DFT results

* MgCdSi₂As₄ (space group I4̄): DFT (r2SCAN) mean Bader atomic volume of magnesium 7.2 Å³, mean Bader atomic volume of cadmium 22.7 Å³, mean Bader atomic volume of silicon 13.5 Å³, mean Bader atomic volume of arsenic 33.1 Å³
* Mg₄Se₃S (space group R3m): r2SCAN with spin–orbit coupling SOC-induced valence-band spin splitting 0.00 meV, magnitude of the conduction-band spin splitting 0.00 meV
* KCe(SO₄)₂·H₂O (space group P2₁/c): r2SCAN+U modulus of rigidity 17.2 GPa, Young's modulus E 44.4 GPa, Poisson's ratio 0.29, volumetric mass density 3.29 g/cc, hydrostatic bulk modulus 30.4 GPa, universal anisotropy index (5G_V/GR + KV/KR − 6) 1.4
* Zr₄Nb₂Ga₃N₃ (space group C2/c): DFT (r2SCAN) N_4d(EF) of Zr in states/(eV·Zr atom) 0.59, N_4d(EF) of Nb in states/(eV·Nb atom) 0.87, N_4s(EF) of Ga in states/(eV·Ga atom) 0.019, N_4p(EF) of Ga in states/(eV·Ga atom) 0.20, N_2p(EF) of N in states/(eV·N atom) 0.097
* Ag₂CrS₂F (space group P3̄m1): r2SCAN shifted to the HSE06 gap long-wavelength limit of the optical refractive index n∞ 2.94, ε∞ 8.64, RI at 589 nm 3.93, Δn (long-wavelength limit) 0.174, birefringence Δn at 589 nm 0.901, direct absorption edge (α = 1 μm⁻¹) 2.05 eV
* YRuPdSi₂ (space group I4̄m2): DFT (r2SCAN) N_4d(EF) of Y in states/(eV·Y atom) 0.71, N_4d(EF) of Ru in states/(eV·Ru atom) 0.69, N_4d(EF) of Pd in states/(eV·Pd atom) 0.20, N_3p(EF) of Si in states/(eV·Si atom) 0.25
* NdBi₂O₄Cl (space group P4/mmm): DFT (r2SCAN) splitting of the top two valence bands 0.34 eV
* LiSrMgAu₂ (space group I4̄m2): DFT (r2SCAN) E_form -0.65 eV/atom
* δ-Sb₂Te: r2SCAN+rVV10 reflectance at a wavelength of 450 nm 77 %, reflectance at a wavelength of 550 nm 72 %, reflectance at a wavelength of 633 nm 72 %, reflectance at a wavelength of 650 nm 71 %
* Ag₂In₂Bi (space group P4/mbm): DFT (r2SCAN) ρλ product along the least favorable axis 14.6 ×10⁻¹⁶ Ω m²
* Ag₃InGa₉ (space group C2/m): DFT (r2SCAN) 4s orbital population per Ga atom (occupied states) 1.3, gallium 4s band centre (filled states only, Fermi level at zero) -5.63 eV, 4p orbital population per Ga atom (occupied states) 2.0, gallium 4p band centre (filled states only, Fermi level at zero) -3.97 eV
* TlMgPuBr₆ (space group P3̄1c): r2SCAN+rVV10 energy above hull (E_hull) 58 meV/atom, cohesive energy 3.47 eV/atom, volumetric mass density 5.10 g/cc, formation energy with SOC -1.571 eV/atom